HSE06 on r2SCAN geometries predicts that an In atom (neighbours O at 2.01, 2.03, 2.17 and 2.54 Å; H at 1.82 Å; nearest metal Ga at 2.97 Å; 1.62 Å from the defect) at an O vacancy holding one H (charge 0; as H on metal; the missing O was bonded to 2 In, 1 Ga and 1 Zn; nearest metals In at 1.6 Å, Ga at 2.3 Å, Zn at 2.3 Å, In at 2.4 Å and Ga at 3.4 Å) in amorphous InGaZnO4 cooled from the melt at 3 K/ps (remark: a learned potential made the glass; it may ionize in a larger cell; this form is never the stable one in HSE06) has an atomic s spin population ρ_s in the PAW sphere of -0.002 electrons, a n_p↑ − n_p↓ within the atomic PAW sphere of 0.001 electrons and a d-orbital spin population in the atom's PAW sphere of 0.008 electrons.